1. C on O's site with added F near the interface of amorphous HfO2 on amorphous In2O3, 2.3 Å into the amorphous In2O3 from interface 1: r2SCAN (remark: one site in one model; includes a wider rearrangement of the stack; a lower state of another sort isn't counted; an unsure charge correction; not checked against measurements) binding energy of F relative to a free F atom (positive if bound), Fermi level at the VBM of amorphous In2O3 3.13 eV, dissociation energy for release of a free F atom, EF at midgap of a-In2O3 3.69 eV, energy released on binding a free F atom, with the Fermi level at the conduction-band minimum of amorphous In2O3 4.26 eV